{"formula": "YMgO", "sg": "Cmce", "case": "(311) surface", "xc": "r²SCAN", "E_surf [J/m^2]": 0.81}
{"formula": "Rh3In6Te(100)", "sg": "Fmm2, #42", "xc": "r²SCAN", "E_surf [J/m^2]": 0.95}
{"formula": "V2PtC(0001)", "sg": "P6_3/mmc, #194", "xc": "r²SCAN", "E_surf [J/m^2]": 2.31}
{"formula": "BaSrBiInS5(021)", "sg": "Cmc2_1, #36", "xc": "r2SCAN+rVV10", "E_surf [J/m^2]": 0.71}
{"formula": "CaRh3Zn2(10-11)", "sg": "P6/mmm, #191", "xc": "PBEsol", "E_surf [J/m^2]": 1.69}
{"formula": "2H-WSeS(10-13)", "xc": "r2SCAN+rVV10", "remark": "may be polar", "E_surf [J/m^2]": 1.28}
{"formula": "Ca7La4Ge6(20-1)", "sg": "C2/m, #12", "xc": "r²SCAN", "E_surf [J/m^2]": 0.73}
{"formula": "Sc4Hf3ZrFe16", "sg": "Cmm2", "case": "(001) surface", "xc": "r²SCAN", "E_surf [J/m^2]": 2.28}
{"formula": "Sr15HgSn8O32(001)", "sg": "Pm, #6", "xc": "r²SCAN", "E_surf [J/m^2]": 0.81}
{"formula": "LiMnSe2(10-12)", "sg": "P-3m1, #164", "xc": "r²SCAN", "E_surf [J/m^2]": 0.33}
{"formula": "CaCu2O4", "sg": "I41/a", "case": "(110) surface", "xc": "r²SCAN", "E_surf [J/m^2]": 1.49}
{"formula": "Bi11MnO11(SO3)6F(10-1)", "sg": "P1, #1", "xc": "r²SCAN", "E_surf [J/m^2]": 0.31}
{"formula": "SrSn2Bi", "sg": "R-3m", "case": "(10-17) surface", "xc": "r2SCAN+rVV10", "E_surf [J/m^2]": 0.57}
{"formula": "ScNi3(110)", "sg": "Pmc2_1, #26", "xc": "r²SCAN", "E_surf [J/m^2]": 1.98}
{"formula": "Sm2GeSi", "sg": "Amm2", "case": "(111) surface", "xc": "r²SCAN", "E_surf [J/m^2]": 1.04}
{"formula": "IrTa7Nb7ReO40(001)", "sg": "P1, #1", "xc": "r²SCAN", "E_surf [J/m^2]": 0.86}